1. Bi in Si(001) at +1.3% strain under Cl at Δμ = −0.23 eV: DFT-r2SCAN surface energy 0.617 J/m², clearing potential -1.01 eV, distance to a phase boundary 0.78 eV, segregation energy -1.94 eV